Calculated properties

| Crystal | Space group | System | Functional | Result |
|---|---|---|---|---|
| Sr<sub>2</sub>Zn<sub>4</sub>GeSi<sub>3</sub> | P-4m2, #115 | ε<sub>biax</sub> = -1% in the (001) plane | WC | DOS within ~0.2 eV of E<sub>F</sub> 0.180 states/eV per atom; strain-induced change in total energy 1.682 meV/atom; average in-plane normal stress (+ tensile, − compressive) -1.470 GPa |
| Y<sub>2</sub>Al<sub>3</sub>Si<sub>2</sub> | C2/m, #12 | -3.6% equibiaxial strain in (100), other strain components zero | HISS | DOS within ~0.2 eV of E<sub>F</sub> 0.237 states/eV per atom |
| Ta5Rh | Cmmm | - | HSE03 | DOS within ~0.2 eV of E<sub>F</sub> 0.582 states/eV per atom |
| NiAs-type PtSb | - | - | PBEsol | DOS within ~0.2 eV of E<sub>F</sub> 0.455 states/eV per atom; average Fermi velocity 7.650 10⁵ m/s; G<sub>H</sub> 35.04 GPa; modulus of elasticity (Hill average) 97.11 GPa; elastic tensor component C<sub>11</sub> 182.7 GPa; elastic tensor component C<sub>12</sub> 125.3 GPa |
| NiAu2InBi | P3m1 | on the lattice of PdAu2InBi | HISS | DOS within ~0.2 eV of E<sub>F</sub> 0.396 states/eV per atom |
| CaLaCo<sub>4</sub>Ge<sub>4</sub> | P4/mmm, #123 | - | PBEsol | DOS within ~0.2 eV of E<sub>F</sub> 0.719 states/eV per atom; G<sub>H</sub> 66.01 GPa; modulus of elasticity (Hill average) 166.4 GPa; elastic tensor component C<sub>11</sub> 201.2 GPa; elastic tensor component C<sub>12</sub> 71.21 GPa; elastic tensor component C<sub>13</sub> 86.34 GPa |
| CoPtNi<sub>2</sub>Al<sub>4</sub> | P4mm, #99 | - | HSE03 | DOS within ~0.2 eV of E<sub>F</sub> 0.311 states/eV per atom; near-E<sub>F</sub> spin polarization -8.95 %; largest single-site spin moment (m<sub>max</sub>) 1.347 μ_B |
| CdO | Pm-3m | - | r²SCAN-L | DOS within ~0.2 eV of E<sub>F</sub> 0.359 states/eV per atom; average Fermi velocity 1.394 10⁵ m/s |
| Ta3W2Mo3 | Imm2 | +1% biaxial strain in the (010) plane, other dimensions held | r2SCAN | DOS within ~0.2 eV of E<sub>F</sub> 0.536 states/eV per atom; strain-induced change in total energy 5.656 meV/atom; average in-plane normal stress (+ tensile, − compressive) 5.555 GPa |
| LuNi4Ga2Al | R-3m | -1% biaxial strain in the (10-10) plane | WC | DOS within ~0.2 eV of E<sub>F</sub> 0.486 states/eV per atom |
| Nb2VN3 | R32 | +2.4% uniaxial strain along [1-100] | MS2 | DOS within ~0.2 eV of E<sub>F</sub> 0.097 states/eV per atom |
| La<sub>3</sub>Zn<sub>4</sub>Si<sub>2</sub> | P-62m, #189 | - | PBEsol | DOS within ~0.2 eV of E<sub>F</sub> 0.528 states/eV per atom; G<sub>H</sub> 28.59 GPa; modulus of elasticity (Hill average) 75.52 GPa; elastic tensor component C<sub>11</sub> 81.83 GPa; elastic tensor component C<sub>12</sub> 55.70 GPa; elastic tensor component C<sub>13</sub> 60.98 GPa |